Simulation summary

Compound	Space group	Case	Theory	E_f [eV]
MnAu5Zn2	Pbam, #55	neutral manganese vacancy, 32-atom cell, μi = μi(pure element)	r²SCAN	0.80